First-principles data

| formula | case | functional | remark | E<sub>B</sub>(Si 2p) − ⟨E<sub>B</sub>⟩(Si 2p inside defect-free 4H-SiC) [eV] |
|---|---|---|---|---|
| SiO<sub>2</sub>/4H-SiC(11-20) stack | Si atom (bonded to 1 O at 1.82 Å and 3 C at 1.85 to 1.86 Å; 1.9 Å from the defect's centre; 2.3 Å into the 4H-SiC from the interface) at a C vacancy (charge 0; 2.2 Å into the 4H-SiC from the interface) in a stack | r²SCAN ΔSCF on HSE06 geometries | atoms' shifts narrowly missed their lab check; one small model of the interface; atoms move off their sites; the frozen core made Si's shifts 12% too large in test molecules | 1.07 |